{"compound": "Nb12CuPb3", "space_group": "Fm-3", "method": "r2SCAN+SOC", "calculated energy gap [eV]": 0.00}
{"compound": "Ru4Ni", "space_group": "Immm", "system": "(001) surface, 13.1 Å film", "method": "SOGGA", "calculated energy gap [eV]": 0.00}
{"compound": "CrPt5", "system": "slab model of the (010) surface, thickness ≈ 12 Å, Ni substituted for the outermost Pt", "method": "HSE", "calculated energy gap [eV]": 0.00}
{"compound": "(001)-oriented Hf4S surface", "space_group": "P2/c", "system": "t_film = 8.6 Å", "method": "GGA-PBEsol", "calculated energy gap [eV]": 0.00}
{"compound": "(010)-oriented Ta3Mo2Rh surface", "space_group": "Cmmm", "system": "t_film = 6.7 Å", "method": "HSE", "calculated energy gap [eV]": 0.00}
{"compound": "(010)-oriented Ag2Pd3Sn surface", "space_group": "C2/m", "system": "t_film = 8.3 Å", "method": "r²SCAN", "calculated energy gap [eV]": 0.00}
{"compound": "(110)-oriented Ti4AuZn surface", "space_group": "P4/mmm", "system": "t_film = 8.5 Å", "method": "r2SCAN+SOC", "calculated energy gap [eV]": 0.00}
{"compound": "(100)-oriented CrB-type scandium monosilicide surface", "system": "t_film = 9.9 Å", "method": "HSE", "calculated energy gap [eV]": 0.00, "experiment": "bulk ScSi (Cmcm): band gap = 0 eV (metallic, no gap)"}
{"compound": "(11-20)-oriented Pb2SnS2Se surface", "space_group": "P-3m1", "system": "t_film = 8.4 Å", "method": "r²SCAN", "calculated energy gap [eV]": 1.27}
{"compound": "(11-20)-oriented anti-CdCl2-type diyttrium carbide surface", "system": "t_film = 10.7 Å", "method": "GGA-PBEsol", "calculated energy gap [eV]": 0.00, "experiment": "bulk Y2C (R-3m): band gap = 0 eV (metallic, no gap)"}
{"compound": "(010)-oriented MnFe3Co surface", "space_group": "Cm", "system": "t_film = 7.9 Å", "method": "HSE", "calculated energy gap [eV]": 0.00}
{"compound": "KAcCl4", "space_group": "Fd-3m", "method": "HSE", "calculated energy gap [eV]": 5.32}
{"compound": "(001)-oriented ScTi3 surface", "space_group": "Cmcm", "system": "t_film = 4.7 Å", "method": "r²SCAN", "calculated energy gap [eV]": 0.00}
{"compound": "Ag2Cu3Al", "system": "slab model of the (001) surface, about 13 Å thick, orientation given in the ordered crystal's axes, with platinum in place of the outermost silver", "method": "HSE", "calculated energy gap [eV]": 0.00}
{"compound": "CdHg4S2Se3", "space_group": "Cm", "method": "BLYP+D3", "calculated energy gap [eV]": 0.00}
{"compound": "(010)-oriented TlSbO4 surface", "space_group": "Cmmm", "system": "t_film = 10.8 Å", "method": "HSEsol", "calculated energy gap [eV]": 1.45}